LDA run on BaTiO3 (perovskite, 8 f.u. cell, 1 Na in place of Ba, 1 Ta in place of Ti), Cm (No. 8), single SQS cell at zero stress, a ≤ b ≤ c in the pseudocubic setting (remark: not checked against measurements; the cell is polar, so this may be a frozen ferroelectric's response; includes local shifts around the defects) finished: formal-charge ionic polarization = 17.3 μC/cm²
HSE06 run on wurtzite GaN (space group P63mc), Ca on Ga's site, charge 0, spin 1/2, about Cs symmetry, nucleus: Ga with 4 N at 1.92 to 1.98 Å, 1.98 Å from the atom with the most spin finished: ⁶⁹Ga quadrupolar coupling constant CQ = 25.7 MHz, η = 0.24, net spin within the atom's Voronoi cell = -0.006 electrons, Ns↑ − Ns↓ in the atom's PAW sphere = -0.005 electrons, atomic p spin population ρp (PAW sphere) = -0.011 electrons, d-projected spin magnetization within the atom's PAW sphere = 0.009 electrons
ωB97M-V/SMD//B3LYP-D4 run on second intermediate in the aqueous cleavage of the Si-Si bond of Si(OH)3-SiF3 (a cluster model of silicon) by water, 3 further explicit waters, in pure water, associative path; at this point: with the bond broken and a new group on the center finished: IAO atomic charge at the Si centre = 1.95 e, IAO atomic charge on the departing Si atom = 1.05 e
r²SCAN run on In interstitial in a-In2O3, charge state q = +3, electron chemical potential at midgap, average over the cells' most stable sites (remark: not checked against measurements; a learned potential made the glass; the glass settled further in some cells) finished: E_sol (ref. bulk In) = -4.00 eV, formation energy with μ_In set to the energy of an isolated In atom = -6.40 eV
rev-vdW-DF2 run on β-phase Si3N4 (0001) surface with areal densities of 6.0 NH2/nm² and 6.0 NH/nm², band of the scissor of NH2 bonded to Hf (mixed with the scissor of NH2 bonded to Hf and Si; scissor of NH2 bonded to Si; 2 modes per cell) at the reacting site before the step N-HfCl(NH2)2* + NH3 → N-Hf(NH2)3* + HCl (earlier: HfCl4 binds at N-H and loses Cl as HCl, then NH3 replaces the grafted group's Cl with NH2, releasing HCl (twice)), 1.5 nm² per periodic cell (remark: such values missed their lab check in r2SCAN+rVV10) finished: intensity-weighted mean harmonic frequency = 1501 cm-1
r²SCAN run on cubic scandium sesquioxide (space group Ia-3, #206), Mg_Sc-F_O, minimum-energy configuration at every charge state (remark: not checked against measurements) finished: algebraically smallest eigenvalue of Pij, the elastic dipole tensor, in the 0 charge state (positive if the crystal expands) = -2.3 eV, intermediate eigenvalue of the elastic dipole tensor in charge state 0 (positive for lattice expansion) = -1.1 eV, maximum eigenvalue of the elastic dipole tensor Pij for q = 0 (positive = expansive) = -0.7 eV
r2SCAN+rVV10//rev-vdW-DF2 run on *CH3CH2OH → *CH3CHOH + *H on CH2CHCHCH2*-precovered Ru(0001), 2.0 CH2CHCHCH2* nm⁻², slab cell with a surface area of 1.02 nm² (remark: not checked against measurements) finished: reaction energy at infinite separation of the adsorbed species = -0.30 eV
r2SCAN-D4//ωB97X-D3(BJ) run on intermediate of the gas-phase ligand exchange Ni(Me-amd)2 + SiH2Cl2 → Ni(Me-amd)Cl + SiH2ClN(C(CH3)(NCH3))(CH3), singlet, with both the old and the new bonds; Me-amd: N,N'-dimethylacetamidinate (remark: not checked against measurements; spin-contaminated) finished: 298 K enthalpy referenced to the isolated reactants = -61.4 kJ mol⁻¹
r2SCAN-D4//ωB97X-D3(BJ) run on the reactant complex of the gas-phase reaction Ru(C2H5)Cp(CO) + Si(NH2)(OSiH3)3 → RuH(NHSi(OSiH3)3)(C2H5)Cp(CO), singlet; second reactant: a molecular model of an amino group on oxide; surface modeled: silicon oxynitride (remark: not checked against measurements) finished: 298 K enthalpy referenced to the isolated reactants = -50.6 kJ mol⁻¹
harmonic transition-state theory on RPBE//rev-vdW-DF2 run on the reaction Si3H8* + I* → SiH3SiH2SiH2* + HI* on Si-terminated Mo5Si3(110) (remark: a bond is so stretched that an adsorbate may be little more than its pieces; only an estimate, as no saddle converged; a reactant or product has no intact minimum) finished: lg(k_rev/s⁻¹) at 300 °C, site-normalised, unit coverages = 11.8
r2SCAN-D4/SMD//B3LYP-D4 run on water-mediated scission of the Si–O bond in the silicon model cluster SiH2(SiH3)–OH in the aqueous phase, alternative direct route with no adduct rather than the lowest route found, in neat water with 3 additional explicit waters (remark: this method missed its lab check) finished: Gibbs free energy of activation ΔG‡ at 25 °C for the greatest climb from the reactants or any previously reached minimum = 75.9 kJ mol⁻¹
optB86b-vdW on r2SCAN geometries run on elemental tantalum (space group Im-3m, #229), vacancy-mediated iridium diffusion, replacing tantalum, with a tantalum-site vacancy as its partner (remark: not checked against measurements) finished: migration barrier in all three dimensions = 1.99 eV, peak energy of the highest impurity–vacancy exchange step, measured from the most strongly bound impurity–vacancy pair = 1.99 eV, solute–vacancy binding energy (positive = attractive) = 0.32 eV
HSE06 on r2SCAN geometries run on amorphous Ga-Zn oxide (Ga:Zn = 5:1), O atom (bonded to 3 Ga; 2.84 Å from the defect) at an O vacancy holding two H (charge 0; as two H on metals; the missing O was bonded to 2 Ga and 1 Zn; nearest metals Ga at 1.7 Å, Ga at 1.9 Å, Zn at 2.0 Å, Ga at 3.0 Å and Ga at 3.2 Å) (remark: such values missed their lab check; a learned potential made the glass) finished: oxygen-17 quadrupolar coupling C_Q = 6.22 MHz
ωB97M-V//r2SCAN+rVV10 run on HBr on zinc-blende ZnS(110) covered by one H2S per top-layer Zn, one third dissociated to SH + H, coverage 0.82 per nm², reacted: split into Br (on Zn) and H (on S), 1 Br-H bond opened (remark: not checked against measurements; other products may be lower) finished: E_ads for reactive adsorption from the gas phase (negative if exothermic) = -0.72 eV
DD-PBE0 on HSE06 geometries run on ordered Hf0.5Zr0.5O2 (space group Pc, #7), Ta_Hf-Sc_Hf, polar orthorhombic phase, Hf and Zr in alternate (001) planes, charge +1, spin 1/2, about C1 symmetry, nucleus: Zr with 7 O at 2.02 to 2.27 Å, 2.27 Å from the atom with the most spin (remark: the isotropic part is numerically unsure by about 3 MHz; the isotropic part lacks core polarization) finished: isotropic component of the ⁹¹Zr hyperfine tensor = 7.35 MHz
rev-vdW-DF2 run on reaction Zr(CH3O)(MeCp)2(CH3)(g) + 25/6 Al(CH3CH(CH2)CH3)3(g) → ZrAl3(s) + 7/6 Al(MeCp)(g) + cyclo[C(CH2)CHCHCHCH](g) + 25/4 CH3CH(CH3)CH3(g) + 25/4 CH3C(CH2)CH3(g) + CO(g) + 35/12 H2(g) (remark: this method missed its lab check, putting depositions too far uphill) finished: electronic energy of reaction = 5.76 eV, ΔG at 200 °C with each gas at 1 bar = -4.58 eV, ΔG at 300 °C with each gas at 1 bar = -6.50 eV, ΔG at 400 °C with each gas at 1 bar = -8.41 eV
r2SCAN molecular dynamics run on amorphous InGaZnO4 with 2 F substituted for each O at 0.9 per nm², from the bare surface, recoil ejection of InF from the surface, kick along the outward normal to the group InF as a whole with ligands that it shared with its neighbours, which has 3 In-O and 1 F-Ga bonds to the surface and whose In lies 1.10 Å below the highest atom, 1.16 nm² cell at 0 K, one trajectory after a recoil of 13.1 eV (remark: a learned potential made the glass) finished: m(InF) within the atomic spheres at t = 132.43 fs = 0.32 μB, m(InF) within the atomic spheres at t = 174.42 fs = 0.12 μB
r2SCAN+rVV10//rev-vdW-DF2 run on the reaction Mo(N(CH3)2)4* → Mo(CH3NCH2)(N(CH3)2)3* + H* on Si-terminated tetragonal MoSi2(112) precovered with 3.6 N(CH3)2 per nm², 1.65 nm² cell (remark: the same calculation in rev-vdW-DF2 missed its lab check on clean surfaces' barriers) finished: energy barrier for the surface reaction from the adsorbed initial state = 1.03 eV, transition-state energy relative to the gas-phase reactant = 0.21 eV
a mean-field microkinetic model on rev-vdW-DF2 (worse than guessing on published processes) run on thermal Cu ALD on Cu(111) using Cu(P(CH3)3)Cp followed by CH3CH2OH, doses: 10 Pa for 2 s then 100 Pa for 10 s, with 5 s purges (remark: this model missed its lab check; the precursor already loosens a ligand as it lands; the model has no sink for the precursor's carbon, so any that stays limits growth; no growth of Cu, with solid C favoured; that may be false, as this functional puts deposition too far uphill) finished: net Cu gain per ALD cycle at a substrate temperature of 200 °C = 0.00 atoms/nm², net Cu gain per ALD cycle at a substrate temperature of 300 °C = 0.0070 atoms/nm²
r2SCAN+rVV10 run on polar o-ZrO2 with 3.12% of the cations replaced by Be and 1.56% of the O sites left vacant as compensation, Zr31BeO63 SQS (one configuration), (111) film strained biaxially by -2%, collective polarization reversal, o-t-o path finished: mean anion–cation relative displacement = 0.561 angstrom, path-averaged dynamical charge of the anion = -1.99 e
PBEsol on HSE06 geometries run on A-type lanthanum sesquioxide, N_O-Ge_La, charge +1, spin 1/2, on the O site with 4 La at a mean 2.39 Å, about C1 symmetry, nucleus: La with 6 O at 2.36 to 2.69 Å and 1 N at 2.73 Å, 2.73 Å from the atom with the most spin (remark: this charge is never the stable one) finished: net spin within the atom's Voronoi cell = 0.015 electrons
r2SCAN with HSE06 band edges + a polaron self-interaction correction run on zircon-type hafnium(IV) silicate, Gd_Si defect (remark: a charge may not be stable; such peaks were too low in GaN; this method missed its lab check on levels) finished: free-to-bound emission peak (radiative electron capture, initial q = 0) = 3.47 eV
PBEsol on HSE06 geometries run on carbon (space group Fd-3m, #227), Sb_C defect, charge 0, spin 1/2, about C3v symmetry, nucleus: C with 4 C at 1.52 to 1.57 Å, 2.58 Å from the atom with the most spin, mean of 3 alike (remark: the cell is far too small for this state) finished: ¹³C isotropic hyperfine parameter a_iso = 33.1 MHz, anisotropic ¹³C HFC A_aniso (A∥ = A_iso + 2A_aniso) = -0.09 MHz, net spin within the atom's Voronoi cell = 0.015 electrons
HSE06 ΔSCF on r2SCAN+rVV10 geometries run on clean GaAs(110) surface, C atom (bonded to 3 H and N; C-N 1.45 Å; one of 6 alike) of intact adsorbed Sn(NMe2)4, adsorbed at an areal density of 0.74/nm² (remark: not checked against measurements; partly dissociated, with a bond stretched by over 18%) finished: carbon 1s binding energy minus that of carbon bonded to 3 hydrogen atoms and one nitrogen atom in gaseous Sn(NMe2)4 = -0.17 eV
harmonic transition-state theory on r2SCAN+rVV10//rev-vdW-DF2 run on AlCl3F* → AlCl3* + F* on Al-terminated Al3Ta(110) with 8.6 F nm⁻² preadsorbed, slab cell with a surface area of 1.4 nm² (remark: the same calculation in rev-vdW-DF2 missed its lab check on clean surfaces' barriers; the surface itself rearranges; an adsorbed state may be short-lived; only an estimate, as no saddle converged; may be too fast, as any rise to the separated fragments isn't counted) finished: log10 of the forward rate constant in s⁻¹ at 200 °C = -7.8, log10 of the forward rate constant in s⁻¹ at 300 °C = -4.1, log10 of the forward rate constant in s⁻¹ at 400 °C = -1.5
optB88-vdW//rev-vdW-DF2 run on surface reaction SiH2I2* → SiHI2* + H* on CsCl-type RuSi (110), Ru/Si-terminated, carrying 5.1 I per nm² beforehand, slab cell with a surface area of 0.97 nm² (remark: not checked against measurements; the layer rearranges into a higher form than its reference, and a lower one may exist) finished: reaction energy at infinite separation of the adsorbed species = 0.12 eV
r2SCAN ΔSCF on r2SCAN+rVV10 geometries run on bare C54-TiSi2(001), C atom (bonded to 3 H and N; C-N 1.45 Å; one of 4 alike) of intact adsorbed Sn(NMe2)4, coverage 0.64 per nm² (remark: its lab check passed, but had no case like this; the thin slab distorts; the surface is metastable, as it has a lower form; partly dissociated, with a bond stretched by over 18%; at best metastable, as a reacted form is lower; the hole is probably overscreened in this small cell; a charge-transfer final state, so the main line may lie higher) finished: BE(C 1s) relative to the Fermi edge with single-line experimental calibration = 285.82 eV
r2SCAN+rVV10 on rescaled r2SCAN geometries run on rhodium aluminide (space group Pm-3m, #221), bound P–vacancy pair, with the vacancy on the Rh site,, P coordination: 8 Al + 6 Rh, vacancy E_f included, P ref.: PH3 with H2 evolved, Rh ref.: pure element (remark: not checked against measurements) finished: heat of solution without zero-point correction = 3.65 eV, heat of solution with the ZPE correction calculated in r2SCAN = 3.44 eV
binary-encounter-Bethe (BEB) theory on G0W0 levels//ωB97X-D3(BJ) run on gaseous pyrimidine (remark: not checked against measurements) finished: electron-impact ionization rate constant (Maxwellian EEDF, Te = 2 eV) = 2.6e-16 m³/s, electron-impact ionization rate constant (Maxwellian EEDF, Te = 3 eV) = 2.2e-15 m³/s, electron-impact ionization rate constant (Maxwellian EEDF, Te = 5 eV) = 1.5e-14 m³/s, electron-impact ionization rate constant (Maxwellian EEDF, Te = 10 eV) = 8e-14 m³/s
HISS run on corundum (aluminum(III) oxide), V_O-Ga_Al, N↑ − N↓ equivalent to 0 μB at q = +2 and 1 μB at q = +1, higher-lying local minimum at q = +2 (remark: one charge is never the lowest (negative U)) finished: generalized coordinate change ΔQ, charge states +2/+1 = 2.85 amu^½ Å, max. atomic displacement, +2/+1 = 0.29 angstrom
LAK on r2SCAN geometries run on crystalline InGaZnO4 (R3m) containing 4.9×10²⁰ cm⁻³ of substitutional Hf on 4% of the In positions, Ga/Zn layer-ordered crystal, charge-neutral dopants repeated periodically, cell at the pristine-host r2SCAN lattice, dopant site 3m, spin-orbit omitted (remark: the same calculation in HSE06 missed its lab check; another form is close in energy, and other methods may prefer it) finished: Fermi level relative to the valence band maximum = 2.748 eV, optical band gap widening = 0.772 eV, electron effective mass from the plasma frequency = 0.364 m₀, bare free-carrier plasmon energy = 1.36 eV
binary-encounter-Bethe (BEB) theory on G0W0 levels//ωB97X-D3(BJ) run on gaseous CHF2CHF2, name: 1,1,2,2-tetrafluoroethane (remark: not checked against measurements) finished: total electron impact ionisation cross-section at 15 eV = 0.0740 Å², total electron impact ionisation cross-section at 20 eV = 0.976 Å², total electron impact ionisation cross-section at 30 eV = 3.55 Å², total electron impact ionisation cross-section at 50 eV = 6.52 Å², total electron impact ionisation cross-section at 70 eV = 7.81 Å², total electron impact ionisation cross-section at 100 eV = 8.42 Å²